Computed values

formula & symmetry & case & functional & remark & result \\
\hline
MgHg$_5$SeTe$_5$ & P1, no. 1 & neutral missing mercury atom (site 1 of 5), cell size N$_{atoms}$ = 36 & DFT-PBEsol & - & theoretical energy gap between occupied and unoccupied states 0.000 eV \\
Cu2PtC6N8H6 & P-3m1 & neutral H vacancy, 69-atom cell & HISS & - & theoretical energy gap between occupied and unoccupied states 3.365 eV; net spin magnetisation per cell 1 μ_B; largest atomic spin magnetic moment 0.451 μ_B \\
chalcopyrite CdSnAs$_2$ & - & cobalt replacing cadmium, 1/8 substitution & DFT-r2SCAN & - & theoretical energy gap between occupied and unoccupied states 0.000 eV \\
AgCdAlTe3 & Cm & Ga substituting for Cd, 1 in 6 & optPBE-vdW & - & theoretical energy gap between occupied and unoccupied states 0.000 eV \\
Y3VO6 & R-3 & Cl substituting for O (site 2 of 2), 1 in 24 & r2SCAN+D3(BJ)-ATM & doubtful: the smearing may have much effect on the result & theoretical energy gap between occupied and unoccupied states 0.046 eV \\
Bi$_3$Te$_2$Se & P-3m1, no. 164 & indium replacing bismuth (site 2 of 3), 1/18 substitution & mBEEF & - & theoretical energy gap between occupied and unoccupied states 0.000 eV \\
SnGeO2 & P4/nmm & neutral Sn interstitial, 32-atom cell & DFT-HSE06 & - & theoretical energy gap between occupied and unoccupied states 0.000 eV \\
Ga$_6$AlAs$_6$Sb & R3m, no. 160 & neutral gallium-on-arsenic antisite (site 1 of 6), cell size N$_{atoms}$ = 42 & DFT-HSE06 & - & theoretical energy gap between occupied and unoccupied states 0.000 eV \\
Hg$_5$ZnSeTe$_5$ & P1, no. 1 & neutral interstitial zinc, cell size N$_{atoms}$ = 36 & DFT-r2SCAN & - & theoretical energy gap between occupied and unoccupied states 0.000 eV \\
As14Au2Te19 & P1 & middle pair & DFT (LDA) & - & theoretical energy gap between occupied and unoccupied states 0.000 eV \\
pyrite-type PbO$_2$ & Pa-3, no. 205 & chromium replacing lead, 1/8 substitution & r2SCAN+rVV10 & doubtful: the run may have ended in a false, metastable or unconverged electronic or spin state & theoretical energy gap between occupied and unoccupied states 0.000 eV \\
Ga$_8$P$_5$Sb$_3$ & R3, no. 146 & neutral missing phosphorus atom (site 2 of 3), cell size N$_{atoms}$ = 32 & DFT-HSE06 & - & theoretical energy gap between occupied and unoccupied states 0.000 eV \\